{"compound": "monoclinic SnTiZr2S8", "space_group": "P2/m, No. 10", "system": "-0.75% uniaxial strain along [100]", "method": "PBE+D3(BJ)", "longest distance from Ti to its first shell of neighbours [Å]": 2.462, "mean transverse strain [%]": 0.164}
{"compound": "tetragonal Al3CuPr", "space_group": "I4mm, No. 107", "system": "+1.5% shear strain between [110] and [001]", "method": "PBEsol", "density of states within about 0.2 eV of the Fermi level [states/eV per atom]": 1.762, "spin polarisation near the Fermi level [%]": 82.26, "largest spin moment on one atom [μB]": 1.930, "energy relative to the unstrained cell [meV/atom]": -1.197, "shear stress [GPa]": 0.946}